(001) lanthanum niobate surface (I4_1/a, No. 88), 8.8 Å film by DFT-PBEsol -> EA 2.95 eV
rhombohedral tungsten disulfide, 2D form, 2 layers by hybrid DFT (HSE06) (remark: doubtful) -> EA 3.64 eV
(100) α-cristobalite-like carbon dioxide surface, 4.1 Å film by DFT-PBEsol -> EA 3.36 eV
(110) ZrGeTe4 surface (Cmc2_1, No. 36), 11.6 Å film by PW91 -> EA 4.12 eV
boron nitride (P-6m2, No. 187), 2D form, 1 layer by rev-vdW-DF2 -> EA 1.60 eV; vs expt.: BN (cubic, F-43m): electron affinity -0.3 eV
KCaCO3F, (11-20) film, about 8 Å thick, with S for the outermost O by PBE+D4 -> EA 2.14 eV
(001) rock salt scandium nitride surface, 4.5 Å film by DFT (LDA) -> EA 3.31 eV
YNbO4 (P2/c), (001) surface, 8.0 Å film by DFT-PBE -> EA 3.65 eV
W2S3Se (P2_1/m, No. 11), 2D form, 1 layer by HSEsol (remark: doubtful) -> EA 3.33 eV
orthorhombic tridymite (silica) (C222_1, No. 20), (110) surface, 8.7 Å film by DFT-PBEsol -> EA 3.10 eV; vs expt.: SiO2 (amorphous): electron affinity 0.9 eV (298 K)
(11-20) CdHgTe2 surface (P3m1, No. 156), 9.2 Å film by rSCAN -> EA 4.06 eV
(11-20) ScInN2 surface (R-3m, No. 166), 6.5 Å film by DFT-PBE -> EA 3.87 eV
(010) MgZnO2 surface (Pmc2_1, No. 26), 16.8 Å film by HSE06@PBE -> EA 3.04 eV
WMoTe4 (Pmma, No. 51), 2D form, 2 layers by DFT (r2SCAN) -> EA 3.77 eV
sinoite (disilicon dinitride oxide), (010) surface, 11.0 Å film by DFT-PBEsol -> EA 3.48 eV
CaCd2C3N6 (C2/m), (010) surface, 10.7 Å film by PBE0@PBE -> EA 2.04 eV
(010) β-pentalithium aluminate surface, 9.6 Å film by WC -> EA 1.51 eV
(001) germanium surface, 8.5 Å film, hydrogen-capped by PBE+D3(BJ) -> EA 3.59 eV
(100) Al5P3As2 surface (Imm2, No. 44), 7.9 Å film by DFT-PBEsol -> EA 4.38 eV
(110) zinc blende cadmium sulfide surface, 6.2 Å film by hybrid DFT (HSE06) -> EA 3.68 eV; vs expt.: CdS (P63mc): electron affinity 4.5 eV (n-type)
α-gallium germanium telluride, 2D form, 2 layers by DFT (LDA) -> EA 4.13 eV
BiSbTe3 (R3m, No. 160), 2D form, 3 layers by PBE0@PBE (remark: doubtful) -> EA 4.00 eV
(11-20) InGa4As5 surface (R3m, No. 160), 4.1 Å film by DFT-PBEsol -> EA 3.71 eV
(010) MgZn3O4 surface (Cm, No. 8), 8.1 Å film by DFT (LDA) -> EA 4.56 eV